trigonal Eu2H2S (space group P-3m1)
functional: DFT-r2SCAN
net spin moment: 2.80 μB/atom

cubic RhSbSe (space group P2_13)
functional: r2SCAN+rVV10
net spin moment: 0.00 μB/atom

rhombohedral BaPb3I8 (space group R-3m)
functional: r2SCAN+rVV10
net spin moment: 0.00 μB/atom

orthorhombic antiperovskite Ca3SiO (space group Pnma)
functional: DFT-r2SCAN
net spin moment: 0.00 μB/atom

tetragonal SrTcRhSi2 (space group P4/nmm)
functional: DFT-r2SCAN
remark: the magnetic order is undecided
net spin moment: 0.19 μB/atom

trigonal CeGaSi2 (space group P-3m1)
functional: DFT-r2SCAN
net spin moment: 0.24 μB/atom

rhombohedral CrMoO3 (space group R3c)
functional: DFT-r2SCAN
net spin moment: 0.00 μB/atom

tetragonal Rb2U3O10 (space group I4/mmm)
functional: r2SCAN+U
net spin moment: 0.00 μB/atom

monoclinic Mn2PtO6 (space group C2/m)
functional: DFT (LDA)
net spin moment: 0.00 μB/atom

Mo3C (space group R-3c)
functional: DFT-r2SCAN
net spin moment: 0.00 μB/atom

monoclinic SnS2O7 (space group Cc)
functional: DFT-PBE
net spin moment: 0.00 μB/atom

rhombohedral La2Co6Ni11C3 (space group R-3m)
functional: DFT-r2SCAN
net spin moment: 0.63 μB/atom